Simulation summary

*Rh(CH3)Cl2 + *H → *RhCl2 + *CH4 on the mixed Al/Rh-terminated RhAl(110) surface
functional: optB88-vdW//rev-vdW-DF2
remark: this method puts whole depositions too far uphill
ΔE of reaction with adsorbates at infinite separation: -0.55 eV

Al(111) slab with a single Ga-for-Al substitution at 4.7 Å depth
functional: RPBE on rescaled rev-vdW-DF2 geometries
remark: the same calculation in rev-vdW-DF2 missed its lab check on pure metals
reaction energy of Ga-for-Al substitution by GaH3 gas, with 3/2 H2(g) and solid Al as by-products: -1.05 eV

thermal ALD of Al3Ti on Al-terminated Al3Ti(110) from Ti(N(CH3)2)2Cl2, then Al(CH3)2Cl, then H2, doses: 10 Pa for 2 s then 100 Pa for 10 s then 100 Pa for 10 s, with 5 s purges
functional: a mean-field microkinetic model on r²SCAN+rVV10//rev-vdW-DF2 (worse than guessing on published processes)
remark: this model missed its lab check; growth from the precursor alone may be false; the model has no sink for the precursor's carbon, so any that stays limits growth; saturation is unsure, as dense layers rebuild the surface; no growth of Al3Ti, with solid TiC favoured; that may be false, as this functional puts deposition too far uphill; not yet steady
net Al gain per ALD cycle at a substrate temperature of 200 °C: -0.021 atoms/nm²
net Ti gain per ALD cycle at a substrate temperature of 200 °C: -0.0066 atoms/nm²

gas-phase DEA process e⁻ + Ba(OH) → Ba + OH⁻
functional: ωB97M-V//ωB97X-D3(BJ)
remark: not checked against measurements
thermochemical threshold at 0 K: 2.69 eV

amorphous SiO2 with 4.1 OH/nm², reaction O-[C3H9Si]* + TaCl5 → O-TaCl4* + [C3H9Si]Cl at a full inhibitor layer of (dimethylamino)trimethylsilane (bound by SiMe3(NMe2) + H* → SiC3H9* + C2H7N; 2.8 per nm²), less one molecule per cell,, 1.45 nm² cell
functional: r²SCAN+rVV10
remark: one patch of a glass that a learned potential made; the slab has a lower form
transition-state Bader charge of the reacting O atom: -1.51 e
transition-state Bader charge of the reacting Si atom: 2.84 e
transition-state Bader charge of the reacting Ta atom: 2.70 e
transition-state Bader charge of the reacting Cl atom: -0.60 e

one HCl molecule on free-standing graphene with a six-atom hole (one ring) whose 6 rim atoms each carry one H, in its physisorption well
functional: r²SCAN+rVV10
perpendicular distance d of the centre of mass from the sheet's central plane: 2.41 angstrom
lateral COM distance from the defect centre: 0.61 angstrom
angle between the line from the molecule's Cl to its H and the normal that points away from the sheet: 114 degrees
QTAIM charge of the molecule: 0.00 e
minimum H(molecule)–C(membrane) separation: 2.41 angstrom
shortest distance from the molecule's H to the sheet's H: 2.27 Å

CH3 adsorbed on Ir(111) precovered with 13.6 F per nm², 1.03 nm² cell
functional: r²SCAN+rVV10//rev-vdW-DF2
remark: the same calculation in rev-vdW-DF2 missed its lab check on clean surfaces
binding energy to the surface (negative if bound): -2.49 eV
shift in adsorption energy vs. the clean surface (positive if weaker): -0.33 eV

reaction Al(N(CH3)2)2(EtCp)* → Al(N(CH3)2)(EtCp)* + N(CH3)2* on Al-terminated RuAl(100)
functional: r²SCAN+rVV10//rev-vdW-DF2
remark: this method puts whole depositions too far uphill
ΔE of reaction with adsorbates at infinite separation: 0.64 eV